Computed values

According to r²SCAN+rVV10, one Ne atom in Y2Si2O7 glass (remark: not checked against measurements; a learned potential made the glass) has a solution energy at the lowest site (from the free gas, negative if bound, median over 5 cells) of -0.01 eV and a solution energy at the lowest site with zero-point energy (from the free gas, negative if bound, median over 5 cells) of 0.01 eV.